compound  symmetry  case  theory  result  experiment
gallium niobium oxide GaNbO₄  Pmc2₁  neutral oxygen vacancy (V(O)) (site 2 of 4), vs. pure elements, 24 atoms/cell  PBEsol  formation energy 5.8 eV  -
titanium sulfide TiS₂  I4̄2d  -  PBE  formation energy -1.1 eV/atom  TiS2 (A (low-temperature solid), P-3m1): formation enthalpy = -407.1 kJ/mol, or -1.4064 eV/atom (298 K)